Calculated properties

aminated (001)-oriented monoclinic HfO$_{2}$ with surface densities of 3.8 nm⁻² for bridging NH$_{2}$ and 3.8 nm⁻² for bridging OH, surface Hf atom (bonded to 6 O, and to O of the adsorbate; 1.6 Å below the adsorbate-free surface's top heavy atom) beside reacted W(CO)6 (turned into C6H2NO6W (with NH2 from the slab, on Hf)), θ = 0.95 nm⁻²; r2SCAN ΔSCF on r2SCAN+rVV10 geometries (remark: its lab check passed, but had no case like this; the surface is metastable, as it has a lower form; other products may be lower; less sure for a transition metal in a compound); Hf 4f7/2 CLS relative to the substrate component: 0.03 eV; initial-state Hf 4f7/2 chemical shift referenced to the substrate signal: -0.03 eV; final-state term of ΔE$_{B}$(Hf 4f7/2) relative to the substrate peak: 0.06 eV